Calculated properties

solid Ru(C10H18N2P)(C5Me5) (C10H18N2P has SMILES CC(C)(C)c1n[n-]c(C(C)(C)C)p1), molecular crystal, space group C2/c, Z = 4 in the primitive cell | rev-vdW-DF2 | mass per unit volume: 1.389 g/cc | unit cell dimension along the unique axis: 8.565 Å
interstitial H near the HfO2–InP(001) interface (In-terminated InP), 4.5 Å into the InP from interface 2, the lower cation-terminated (001) face of InP against HfO2, bonded to 1 H at charge +1, bonded to 1 In at charge -1 | TASK (remark: one site in one model; one charge is only metastable; the defect moves or rebonds away from this site; its depth differs with its charge; the same calculation in HSE06 missed its lab check) | (+1/0) charge transition level above the VBM of InP: 3.58 eV | (+1/-1) charge transition level above the VBM of InP: 2.11 eV
β-ZrF4(100) carrying one extra ZrF4 formula unit, ligand transfer F* + AlCl(CH3)2 → Cl* + AlF(CH3)2, which hands Cl to the added Zr atom (originally bonded to 6 F), 1.54 nm^2 surface supercell | transition-state theory on RPBE//r²SCAN+rVV10 (remark: r2SCAN+rVV10 missed its lab check on barriers; a higher saddle may lie on the way; a lower path may exist; the products lie above the transition state; the saddle may be that of another motion) | log10 of the rate constant (s⁻¹) from the adsorbed state at 150 °C: 9.1 | log10 of the rate constant (s⁻¹) from the adsorbed state at 250 °C: 9.8 | log10 of the rate constant (s⁻¹) from the adsorbed state at 350 °C: 10.3
aqueous equilibrium [WO3(OH)]⁻ + C6H5NO2 ⇌ [WO2(C6H4NO2)(OH)2]⁻, ligand, in any protonation state: picolinate | ωB97M-V/SMD//B3LYP-D4 with 12 explicit outer waters plus a DLPNO-CCSD(T) correction found without them (remark: not checked against measurements, and ωB97M-V/SMD's mean absolute error on binding constants is 2.5 log units) | logarithmic equilibrium constant log K at 25 °C: 3.6
elementary step C2H2_ad → 2 CH_ad on Al-terminated NiAl(100) | optB88-vdW//rev-vdW-DF2 (remark: the same calculation in rev-vdW-DF2 missed its lab check) | forward activation barrier from the adsorbed reactant: 1.91 eV | transition-state energy relative to the gas-phase reactant: -1.24 eV
clean (110) surface of tantalum, Ru atom (in C14H17Ru; bonded to 7 C, and to 3 Ta of the surface) of reacted Ru(EtCp)2 (split into C14H17Ru (on Ta) and H (on Ta)), coverage 0.81 × 10¹⁴ cm⁻² | PBEsol ΔSCF on r²SCAN+rVV10 geometries (remark: not checked against measurements; other products may be lower; less sure for a transition metal in a compound) | core-level Ru 3d5/2 binding-energy shift (relative to Ru bonded to 10 C in gaseous Ru(EtCp)2, after adding the adsorbate-free surface's work function): -0.90 eV
a-InGaZnO (In:Ga:Zn = 2:1:2), Zn atom (bonded to 4 O; 3.78 Å from the defect) at interstitial H (charge -1; as H on metal; nearest metals Zn at 1.6 Å, Ga at 2.9 Å, In at 3.0 Å, Zn at 3.0 Å and In at 3.5 Å) | HSE06 on r²SCAN geometries (remark: such values missed their lab check; a learned potential made the glass; usually not the lowest form at this charge) | ⁶⁷Zn quadrupolar coupling constant C_Q: -21.4 MHz
hydroxylated α-Al2O3(0001), with 15.3 bridging OH per nm², O atom (in a molecule with no bond to the surface; bonded to H and O; accepting an H bond from O) of intact adsorbed H2O2, coverage 0.73 per nm² | r²SCAN ΔSCF on r²SCAN+rVV10 geometries (remark: less sure, as electrons probably drifted into a level that the hole pulls down) | BE(O 1s) relative to E_vac of the surface prior to adsorption (single-line experimental calibration): 539.06 eV | XPS chemical shift of O 1s from the substrate component: 4.82 eV | ΔBE_final(O 1s) vs. substrate peak: 1.17 eV
monoclinic HfO2, tin on the hafnium site adjacent to niobium on the hafnium site, charge 0, spin 1/2, about C1 symmetry, nucleus: Hf with 7 O at 2.05 to 2.26 Å, 4.04 Å from the atom with the most spin | HSE06 hybrid DFT (remark: hardly checked against measurements for such a metal; the isotropic part lacks core polarization) | smallest-magnitude principal value of the ¹⁷⁷Hf hyperfine tensor: 4.62 MHz | ¹⁷⁷Hf HFC principal value Aii (second largest in magnitude): 4.77 MHz | ¹⁷⁷Hf A-tensor eigenvalue of largest magnitude: 6.28 MHz
diamond (C), beryllium substitutional adjacent to an arsenic substitutional, charge 0, spin 1/2, about C3v symmetry, nucleus: C with 4 C at 1.53 to 1.54 Å, 4.91 Å from the atom with the most spin, mean of 3 alike | r²SCAN on HSE06 geometries | atomic spin population (Voronoi partitioning): 0.017 electrons
bare bixbyite In2O3(111), etch step *InF2 + HF(g) → *InF2-F + H (on 1 O), where F is shared with In and In (HF splitting its H-F bond; once the site has reacted with 2 HF), 1.78 nm² cell | transition-state theory on RPBE//r²SCAN+rVV10 (remark: not checked against measurements; a lower path may exist) | common logarithm of the rate in s⁻¹ per empty site for crossing the barrier from the gas at 1 Torr and 600 °C: -3.3 | log10 of the rate constant in s⁻¹ for reaction from the adsorbed state at 25 °C: -15.5 | log10 of the rate constant in s⁻¹ for reaction from the adsorbed state at 250 °C: -3.5 | log10 of the rate constant in s⁻¹ for reaction from the adsorbed state at 600 °C: 2.9
orthorhombic Hf0.5Zr0.5O2(100)/amorphous SiO2 stack, O atom (bonded to 2 Hf at 2.07 to 2.39 Å and 2 Zr at 2.21 to 2.26 Å; 2.3 Å from the defect's centre; 5.4 Å into the orthorhombic Hf0.5Zr0.5O2 from the interface) at an O vacancy (charge +2; 4.5 Å into the orthorhombic Hf0.5Zr0.5O2 from the interface) in a stack | PBEsol ΔSCF on HSE06 geometries (remark: atoms' shifts narrowly missed their lab check; one small model of the interface; the alloy is an ordered stand-in) | EB(O 1s, with defect) − EB(O 1s, same atom without defect): 0.40 eV | initial-state contribution to the O 1s core-level shift relative to the same atom without the defect: 0.50 eV | screening part of the defect-induced O 1s core-level shift (same atom, with vs. without the defect): -0.10 eV
interstitial oxygen near the interface between amorphous Al2O3 and the underlying amorphous SiO2, in amorphous SiO2, 0.7 Å from interface 2, coordinated by 1 Al and 1 Si in charge state +1 and by 1 Al and 1 Si in charge state -2 | HSE06 hybrid DFT (remark: one site in one model; the defect moves or rebonds away from this site; its depth differs with its charge; this method missed its lab check; includes rebonding) | Franck–Condon (vertical) transition level from charge -1 to -2, above Ev of a-Al2O3: 4.24 eV | ionic relaxation energy in charge state -2 after a vertical transition from charge state -1: 2.12 eV | Franck–Condon (vertical) transition level from charge -2 to -1, above Ev of a-Al2O3: 0.54 eV | ionic relaxation energy in charge state -1 after a vertical transition from charge state -2: 1.59 eV | mass-weighted distortion ΔQ (-1/-2): 4.0 amu^½ Å
adsorbate-free Nb(110), etch step CF4(g) → CF (on 3 Nb) + 3 F (each on 3 Nb) (CF4 breaking its C-F bond), 1.23 nm^2 surface supercell | transition-state theory on rev-vdW-DF2//r²SCAN+rVV10 (remark: not checked against measurements) | log10 of the pseudo-first-order rate constant in s⁻¹ per free site, from the gas at 1 Torr and 25 °C: -9.2 | log10 of the pseudo-first-order rate constant in s⁻¹ per free site, from the gas at 1 Torr and 250 °C: -3.7 | log10 of the pseudo-first-order rate constant in s⁻¹ per free site, from the gas at 1 Torr and 600 °C: -0.6 | log10 of the rate constant (s⁻¹) from the adsorbed state at 25 °C: -0.8
amorphous Ga-Zn oxide (Ga:Zn = 2:1), Ga atom (bonded to 4 O; 3.18 Å from the defect) at an O vacancy holding two H (charge +2; as one H on metal and a hydroxyl; the missing O was bonded to 2 Ga and 1 Zn; nearest metals Ga at 1.8 Å, Ga at 1.9 Å, Zn at 3.2 Å, Ga at 3.4 Å and Ga at 3.5 Å) | r2SCAN meta-GGA (remark: not checked against measurements; a learned potential made the glass; without the cell's charged background, about 0.2 eV higher per unit of positive charge; with the core hole its sign may differ) | initial-state chemical shift of the Ga 1s binding energy from its mean in the defect-free film: -0.07 eV | initial-state gallium 1s core-electron binding energy minus that of the same atom without the defect: 0.10 eV
hexagonal TaN in P-6m2, chromium on the tantalum site, element-rich limits at μi = μi(pure element) or where a vacancy formation energy reaches zero, other compounds neglected | RPBE on r²SCAN geometries (remark: not checked against measurements) | solution energy of Cr under Ta-rich conditions, relative to bulk Cr: 1.86 eV | solution energy of Cr under N-rich conditions, relative to bulk Cr: -0.03 eV
α-cristobalite SiO2(101) with 4.9 Q³ silanols/nm², Ga atom (in C4H10GaO3; bonded to 2 C, and to O of the surface) of the adsorbed product of the step O-GaEt2* + O3 → O-GaEt(CH2CH2-OOOH)* (earlier: GaEt3 binds at O-H and loses Et as C2H6), coverage 0.61 × 10¹⁴ cm⁻² | r²SCAN ΔSCF on r²SCAN+rVV10 geometries (remark: its lab check passed, but had no case like this; its calibration, in a metal, may not carry over; the product may have lower forms) | BE(Ga 2p3/2) relative to E_vac of the surface prior to adsorption (single-line experimental calibration): 1122.90 eV
antipolar orthorhombic (Pbca) HfO2 with Sc on 12.5% of the cation sites and compensating vacancies on 3.12% of the O sites, clamped to the polar phase's (001) plane at -2% biaxial strain, in its own lowest orientation, one quasi-random Hf28Sc4O62 cell | DFT-LDA (remark: not checked against measurements) | min(apc, bpc, cpc): 4.887 Å | bpc (apc ≤ bpc ≤ cpc): 5.051 Å | longest pseudocubic lattice parameter: 5.179 Å
CdF2 (111) surface, ligand transfer F* + BCl3 → Cl* + BFCl2, which hands Cl to a top Cd atom (originally bonded to 7 F), 1.50 nm^2 surface supercell | RPBE//r²SCAN+rVV10 (remark: not checked against measurements) | energy of the most stable bound state found, relative to the separated reactants: -1.48 eV | reaction energy from the most strongly bound state found to the separated products: 0.41 eV
hydroxylated monoclinic ZrO2(-111), with 4.5 bridging OH per nm², C atom (bonded to 3 H and In, and to Zr of the surface) of intact adsorbed InMe3, coverage 0.75 per nm² | PBEsol ΔSCF on r²SCAN+rVV10 geometries (remark: its lab check passed, but had no case like this; a bond of the surface opens) | BE(C 1s) relative to E_vac of the surface prior to adsorption (single-line experimental calibration): 288.18 eV
Ni2Al3 in P-3m1, Al migration by the vacancy mechanism, self-diffusion, rich limits set by the pure elements or spontaneous vacancies, ignoring other compounds | optB86b-vdW on r²SCAN geometries (remark: the same calculation in r2SCAN missed its lab check; diffusion in real samples may be far faster) | diffusion activation energy at the equilibrium vacancy concentration under Ni-rich conditions: 2.49 eV | diffusion activation energy at the equilibrium vacancy concentration under Al-rich conditions: 3.52 eV
polar orthorhombic (Pca21) ZrO2 with Ba on 3.12% of the cation sites and Mo on 3.12% of the cation sites, σ = 0, Zr30BaMoO64 SQS (one configuration), homogeneous P reversal through P4_2/nmc | HSE06 on r²SCAN+rVV10 geometries (remark: not checked against measurements) | ferroelectric switching barrier: 20.2 meV per formula unit
amorphous indium zinc oxide with an atomic In:Zn ratio of 1:1, O atom (neighbours Zn at 1.93 Å (which has 4 O), Zn at 1.97 Å (4 O), In at 2.11 Å (6 O), Zn at 2.11 Å (4 O)), defect-free, melt-quenched sample 5 | LAK ΔSCF on r²SCAN geometries (remark: not checked against measurements; a learned potential made the glass) | ΔEB(O 1s) with respect to the pristine-film O average: 0.08 eV
N vacancy plus H close to the interface between Si3N4 and a polar face of GaN, at a depth of 1.4 Å in GaN, measured from interface 1 between its Ga face (0001) and Si3N4 | HISS (remark: one site in one model; the glass itself may hold the carrier; the passivant doesn't stay bonded at the defect; its depth differs with its charge; the same calculation in HSE06 missed its lab check) | (+4/+2) charge transition level above the VBM of GaN: 0.53 eV